r²SCAN+rVV10 gives Sn-doped m-Hf0.5Zr0.5O2 (P21/c), 6.25 cat% Sn (epitaxial constraint: polar phase (111), biaxial strain +2%, orientation of lowest energy for this phase, 1 SQS, Hf15Zr15Sn2O64) (remark: not checked against measurements) a shortest cell edge in the pseudocubic setting of 4.956 Å, an intermediate pseudocubic lattice parameter of 5.118 Å and a maximum pseudocubic lattice parameter of 5.314 Å.

r²SCAN+rVV10 predicts that tetragonal (P42/nmc) Hf0.5Zr0.5O2 with La on 6.25% of the cation sites, compensating vacancies on 1.56% of the O sites and uncompensated vacancies on 1.56% of the O sites (stress-free, one quasi-random Hf15Zr15La2O62 cell) (remark: not checked against measurements; the tetragonal cell is distorted, and is tetragonal only on average) has a shortest cell edge in the pseudocubic setting of 5.103 Å, an intermediate pseudocubic lattice parameter of 5.110 Å and a maximum pseudocubic lattice parameter of 5.195 Å.

DFT (LDA) gives polar orthorhombic (Pca21) ZrO2 with Nd on 6.25% of the cation sites and compensating vacancies on 1.56% of the O sites (clamped to the polar phase's (111) plane at 0% biaxial strain, in its own lowest orientation, one quasi-random Zr30Nd2O63 cell) (remark: not checked against measurements) a shortest cell edge in the pseudocubic setting of 5.040 Å, an intermediate pseudocubic lattice parameter of 5.075 Å and a maximum pseudocubic lattice parameter of 5.228 Å.

DFT (LDA) predicts that ZrO2 + 6.25 at.% La + 6.25 at.% Ta (cation basis), orthorhombic Pbca, antipolar (epitaxial constraint: polar phase (001), biaxial strain 0%, orientation of lowest energy for this phase, 1 SQS, Zr28La2Ta2O64) (remark: not checked against measurements) has a shortest cell edge in the pseudocubic setting of 5.023 Å, an intermediate pseudocubic lattice parameter of 5.052 Å and a maximum pseudocubic lattice parameter of 5.230 Å.

DFT-PBEsol predicts that antipolar orthorhombic (Pbca) ZrO2 with C on 1.56% of the anion sites and compensating vacancies on 1.56% of the O sites (stress-free, Zr32CO62 cell) (remark: not checked against measurements) has a shortest cell edge in the pseudocubic setting of 5.029 Å, an intermediate pseudocubic lattice parameter of 5.094 Å and a maximum pseudocubic lattice parameter of 5.249 Å.

DFT-PBEsol predicts that P42/nmc tetragonal Hf0.5Zr0.5O2, K on 6.25% of cation sites, compensating O vacancies on 4.69% of O sites (zero stress, one Hf15Zr15K2O61 special quasirandom structure (SQS)) (remark: not checked against measurements; the tetragonal cell is distorted, and is tetragonal only on average) has a shortest cell edge in the pseudocubic setting of 5.105 Å, an intermediate pseudocubic lattice parameter of 5.110 Å and a maximum pseudocubic lattice parameter of 5.149 Å.

DFT-r2SCAN predicts that tetragonal (P42/nmc) Hf0.75Zr0.25O2 with Ca on 6.25% of the cation sites and compensating vacancies on 3.12% of the O sites (stress-free, one quasi-random Hf23Zr7Ca2O62 cell) (remark: not checked against measurements; the tetragonal cell is distorted, and is tetragonal only on average) has a shortest cell edge in the pseudocubic setting of 5.108 Å, an intermediate pseudocubic lattice parameter of 5.108 Å and a maximum pseudocubic lattice parameter of 5.155 Å.

DFT-r2SCAN gives Ca+Ta co-substituted ZrO2 with the tetragonal P42/nmc structure (cation-site fractions: 6.25% Ca, 12.5% Ta) (zero stress, one Zr26Ta4Ca2O64 special quasirandom structure (SQS)) (remark: not checked against measurements; the tetragonal cell has distorted in this method) a shortest cell edge in the pseudocubic setting of 5.095 Å, an intermediate pseudocubic lattice parameter of 5.115 Å and a maximum pseudocubic lattice parameter of 5.313 Å.

r²SCAN+rVV10 gives Ca+Ta co-substituted HfO2 with the tetragonal P42/nmc structure (cation-site fractions: 6.25% Ca, 12.5% Ta) (zero stress, one Hf26Ta4Ca2O64 special quasirandom structure (SQS)) (remark: not checked against measurements; the tetragonal cell is distorted, and is tetragonal only on average) a shortest cell edge in the pseudocubic setting of 5.052 Å, an intermediate pseudocubic lattice parameter of 5.076 Å and a maximum pseudocubic lattice parameter of 5.266 Å.

DFT-PBEsol predicts that P21/c ZrO2 with 12.5% of the cations replaced by Sc, charge-balanced by O vacancies at 3.12% site concentration (epitaxial constraint: polar phase (001), biaxial strain 0%, orientation of lowest energy for this phase, 1 SQS, Zr28Sc4O62) (remark: not checked against measurements) has a shortest cell edge in the pseudocubic setting of 5.053 Å, an intermediate pseudocubic lattice parameter of 5.218 Å and a maximum pseudocubic lattice parameter of 5.300 Å.

DFT-HSE06 predicts that HfO2 (monoclinic, P21/c) with an overall La cation-site occupancy of 6.25%, a compensating O-site vacancy fraction of 1.56% and dopants filling in sequence consecutive cation planes parallel to the polar phase's ac plane (Hf30La2O63 supercell, zero stress) (remark: not checked against measurements) has a shortest cell edge in the pseudocubic setting of 5.158 Å, an intermediate pseudocubic lattice parameter of 5.210 Å and a maximum pseudocubic lattice parameter of 5.322 Å.

DFT-PBEsol predicts that P21/c ZrO2 with 18.8% of the cations replaced by Pr, charge-balanced by O vacancies at 4.69% site concentration (zero stress, one Zr26Pr6O61 special quasirandom structure (SQS)) (remark: not checked against measurements) has a shortest cell edge in the pseudocubic setting of 5.222 Å, an intermediate pseudocubic lattice parameter of 5.269 Å and a maximum pseudocubic lattice parameter of 5.346 Å.